Simulation summary

Formula  Symmetry  Case  Functional  Remark  Result  measured
Mg2 O1 Sc6  #225  -  BEEF-vdW  -  ν_H 0.229; v_L (polycrystal) 6.317 km/s; transverse acoustic velocity v_T in polycrystalline form 3.747 km/s; θ_D from elastic constants 448.1 K  -
Br6 Ca1 Sr2  #12  [001] axis strained uniaxially by -1.5%  HSE06+D3  -  d_max from Ca to its first coordination shell 2.943 Å; average transverse strain 0.322 %  -
O2 Sn1  #122  -  DFT (PBEsol)  without LO-TO splitting  highest optical phonon frequency at Γ 787 cm⁻¹  O2 Sn1 (rutile, P42/mnm): highest zone-centre phonon 782 cm⁻¹ (single crystal, B2g, Raman active)
CsInSe  P4/nmm  -  DFT (PBEsol)  without LO-TO splitting  highest optical phonon frequency at Γ 105 cm⁻¹  -
C5 Fe1 Se5  #15  +2% (100) biaxial strain, out-of-plane dimension fixed  rVV10  -  calculated E_g 1.4 eV  -
Bi2 Mg4 O1  #139  -  SevenNet-0 (machine-learned potential)  without LO-TO splitting  highest optical phonon frequency at Γ 370 cm⁻¹  -
As1 Hg1 N1  #156  -  DFT (r2SCAN)  -  atomic volume 18 Å3/atom  -
In4AlP4Sb  Imm2  at 2 GPa  DFT (r2SCAN)  -  threshold energy for strong absorption (10 per micrometer) 2.397 eV; 589 nm reflectivity 32.00 %; RI at 589 nm 3.580; RI at 193 nm 1.279; Im(ñ) at 193 nm 2.522  -
Cs2 O4 P1 Tl1  #44  -  DFT (r2SCAN)  -  calculated minimum direct band gap 4.150 eV  -
C1 Se2  #64  -  HSE06+D3  -  calculated E_g 3.2 eV  -
Sc2Nb6AsP3  Amm2  -  PET-OMAD-S (machine-learned potential)  -  bulk elastic modulus 160 GPa  -
Hg5 S1 Se4 Sn1 Te1  #8  -  hybrid DFT (HSE06)  -  calculated E_g 0.0 eV  -
Mo6SnGa  P4/mmm  -  DFT (r2SCAN)  -  DOS near E_F (about ±0.2 eV) 0.811 states/eV per atom; VRH shear modulus G 54.30 GPa; E_VRH 150.9 GPa; C11 370.8 GPa; C12 103.1 GPa; C13 209.6 GPa  -
Fe5 Pd3 Pt2  #10  in the unit cell of Mn2Fe5Pd3  optB86b-vdW  -  total magnetic moment per atom 1.5 μ_B/atom  -
Rh1 V1  #65  (001) in-plane biaxial strain of -2%  DFT (r2SCAN)  -  unit cell dimension a 5.623 Å; b-axis length 6.567 Å; c-axis lattice parameter 2.842 Å; crystallographic density D_x 9.737 g/cm³; average nearest-neighbour interatomic distance 2.455 Å; shortest Rh–X distance (X in the first shell) 2.607 Å  -
Nb1 Ru2  #194  -  DFT (PBEsol)  -  DOS near E_F (about ±0.4 eV) 1.008 states/eV per atom  -